DFT results

Q: What does r²SCAN give for GaMnFe2 in P4/mmm?
A: The g(E_F) is 0.57 per eV per atom.

Q: What does r²SCAN give for Cu5Y2Ba4LiO14 in Fmm2?
A: The g(E_F) is 0.19 per eV per atom.

Task: estimate the r²SCAN+U+rVV10 result for Mn2SrCsCl8 in P-3.
Answer: g(E_F) 0.67 per eV per atom

Q: What does r²SCAN give for Y2PtAg in Fm-3m?
A: The g(E_F) is 0.61 per eV per atom.

Q: What does r²SCAN+rVV10 give for Y6SiP2Te3 in C2/m?
A: The g(E_F) is 0.33 per eV per atom.

Q: What does r²SCAN give for ZnTi6Sb2 in P-62m?
A: The g(E_F) is 0.67 per eV per atom.

Q: What does r²SCAN give for SnRuCa4 in C2/c?
A: The g(E_F) is 0.50 per eV per atom.

Task: estimate the r²SCAN result for Ga3Mg9Ca in C2/m.
Answer: g(E_F) 0.42 per eV per atom

Q: What does r²SCAN give for Hf2ScYN4 in Imma?
A: The g(E_F) is 0.21 per eV per atom.

Q: What does r²SCAN+rVV10 give for CuBrCl3 in P-1?
A: The g(E_F) is 0.092 per eV per atom.

Task: estimate the r²SCAN result for SrCaAu3 in Cmcm.
Answer: g(E_F) 0.38 per eV per atom

Task: estimate the r²SCAN result for IrCoScSi2 in I-4m2.
Answer: g(E_F) 0.43 per eV per atom

Task: estimate the r²SCAN result for Mn8Nb3Zr in Cm.
Answer: g(E_F) 0.77 per eV per atom

Task: estimate the r²SCAN result for Ir3Re in P6_3/mmc.
Answer: g(E_F) 0.85 per eV per atom

Q: What does r²SCAN give for GaZn3Cu2 in C2/m?
A: The g(E_F) is 0.19 per eV per atom.

Task: estimate the r²SCAN result for LaInGe in P3m1.
Answer: g(E_F) 0.15 per eV per atom

Q: What does r²SCAN give for Zn4PtPd5 in P4/mmm?
A: The g(E_F) is 0.30 per eV per atom.

Task: estimate the r²SCAN result for Al9Pd4Y11 in Cmmm.
Answer: g(E_F) 0.46 per eV per atom

Task: estimate the r²SCAN result for Nb4Re in R-3m.
Answer: g(E_F) 0.75 per eV per atom

Task: estimate the r²SCAN result for AuNi2Se4 in P-1.
Answer: g(E_F) 0.59 per eV per atom

Q: What does r²SCAN give for SnVSb in Fddd?
A: The g(E_F) is 0.55 per eV per atom.

Q: What does r²SCAN give for AlTiRh2 in I4/mmm?
A: The g(E_F) is 0.31 per eV per atom.

Task: estimate the r²SCAN result for PdSr2P3 in P2_1/c.
Answer: g(E_F) 0.42 per eV per atom

Q: What does r²SCAN give for GaAgLa in C2/m?
A: The g(E_F) is 0.56 per eV per atom.

Task: estimate the r²SCAN result for Zn4IrCa in Pmma.
Answer: g(E_F) 0.36 per eV per atom

Task: estimate the r²SCAN result for RhCoCa2N2 in Pmmm.
Answer: g(E_F) 0.32 per eV per atom

Q: What does r²SCAN give for MgPdAgZn in F-43m?
A: The g(E_F) is 0.30 per eV per atom.

Q: What does r²SCAN give for MgRuGe4 in I4/mcm?
A: The g(E_F) is 0.13 per eV per atom.

Task: estimate the r²SCAN+rVV10 result for BiTl2Cs in Pmmn.
Answer: g(E_F) 0.070 per eV per atom

Q: What does r²SCAN give for CoLu4B13 in P4/mnc?
A: The g(E_F) is 0.23 per eV per atom.

Q: What does r²SCAN give for CaSrSi in P-62m?
A: The g(E_F) is 0.006 per eV per atom.

Task: estimate the r²SCAN result for Al2Pd5Si in Pbam.
Answer: g(E_F) 0.35 per eV per atom